Computed values

compound, case, functional, remark, O 1s XPS binding energy shift vs. the mean over O atoms in the defect-free film [eV]
InGaZnO4 in the amorphous phase, "O atom (neighbours Ga at 1.90 Å (which has 4 O), In at 2.11 Å (5 O), In at 2.13 Å (5 O); 2.66 Å from the defect) at an O vacancy holding one H (charge -1; as H on metal; the missing O was bonded to 1 In, 1 Ga and 1 Zn; nearest metals In at 1.8 Å, Zn at 1.9 Å, Ga at 2.1 Å, In at 2.7 Å and In at 3.5 Å)", LAK ΔSCF on r²SCAN geometries, "not checked against measurements; a learned potential made the glass; it may ionize in a larger cell; metals trap two of the electrons, and in HSE06 such forms are almost never as stable as charge +1; without the cell's charged background, about 0.2 eV higher per unit of positive charge", 0.16